Simulation summary

HSE06 ΔSCF on r²SCAN geometries predicts that interstitial Zn in diamond-cubic Ge (Fd-3m) (at the measured lattice, charge +2, atom: Ge with 4 Ge at 2.47 to 2.52 Å and 1 Zn at 2.56 Å, 2.6 Å from the defect) (remark: such values missed their lab check; one k-point can split like atoms by about 0.3 eV; less sure, as charge may have moved towards the hole) has a core-level Ge 2p binding-energy shift (relative to the perfect crystal) of 0.64 eV.